Calculated properties

SevenNet-0 (machine-learned potential) run on BaSrLi₂S₂F₂ (P4mm) (remark: without LO-TO splitting) finished: highest-frequency Γ mode without LO–TO splitting = 394 cm⁻¹
HSE06 run on orthorhombic lead monoxide, +2% uniaxial strain along [010], other dimensions held finished: lowest photon energy hν with α ≥ 10 μm⁻¹ = 3.522 eV, reflectivity R(λ = 589 nm) = 17.91 %, index of refraction at 589 nm = 2.467, 589 nm extinction coefficient = 0.000, index of refraction at 193 nm = 1.889, 193 nm extinction coefficient = 1.435 [experiment: unstrained PbO (massicot, Pbcm): refractive index 2.51 (at 589 nm)]
r2SCAN run on Pt₂Ni₃Al₅ (C2/m) finished: a-axis lattice constant = 12.78 Å, b lattice parameter = 4.124 Å, cell length c = 5.137 Å, density ρ = 9.029 g/cm³, mean distance to the closest neighbouring atom = 2.498 Å, angle β between the conventional lattice vectors a and c = 107.6 deg
PET-OMAD-S (machine-learned potential) run on Zr₂PdAuGa₂ (P3̄m1), P-3m1 order with 38% unlike pairs finished: E_rel (reference: P3̄m1 ordering, 25% unlike pairs) = 1.258 meV per atom
PBEsol run on MnAc₂O₄ (I4/mmm) finished: bulk elastic modulus = 135 GPa
revTPSS run on Zr2TiSn2Se10 (P3m1) (remark: doubtful: it includes the strain energy of another functional's geometry) finished: E_form = -0.96 eV per atom
SCAN run on gamma-molybdenum monocarbide finished: density of states within about 0.2 eV of the Fermi energy = 0.196 states/eV per atom, avg. Fermi velocity vF = 5.818 10⁵ m/s
LDA run on Nb4Mo3Co2 (P-3m1) finished: density of states within about 0.2 eV of the Fermi energy = 1.129 states/eV per atom, spin polarisation near the Fermi level = 1.70 %, largest on-site spin moment = 0.715 μ_B
PBEsol run on double perovskite Ca₂CoWO₆, spins alternating (001) planes finished: magnetic moment = 0.00 μB/atom
HSE06 run on ScHfTaO6 (P-31c), -1.5% biaxial strain in the (0001) plane finished: calculated min. direct gap = 5.464 eV, energy relative to the unstrained structure = 6.947 meV per atom, average of the two in-plane principal stresses (tension taken as positive) = -6.444 GPa
MGGAC run on TaTiCu (P4/nmm), on the lattice of HfTiCu finished: density of states within about 0.2 eV of the Fermi energy = 1.140 states/eV per atom
HSE06 run on Lu₂Cu₂SrPbS₆ (Amm2), +1.5% uniaxial strain along [100] finished: calculated min. direct gap = 2.686 eV, hole eff. mass (directional harmonic avg.) = 1.364 mₑ, energy relative to the unstrained structure = 1.436 meV per atom, applied uniaxial stress (σ > 0 for tension) = 1.421 GPa
r2SCAN run on In₃PAsSb (Pm), -1.2% uniaxial strain along [100] finished: first-shell Sb bond distance (max.) = 2.811 Å, mean transverse normal strain = 0.323 %
AM05 run on TiMnFe₄ (F4̄3m), +1.12% shear strain between [001] and [110] finished: magnetic moment = 1.60 μB/atom
HSE06 run on AuIn (P2₁/m) finished: E_form = -0.24 eV per atom [experiment: AuIn (phase not stated): formation enthalpy -10.8 kcal/mol, or -0.234 eV/atom (298.15 K)]
PBEsol run on TaWCu2Rh2 (Imm2) finished: softest optical mode frequency at q = 0 (negative if unstable) = -70.03 cm⁻¹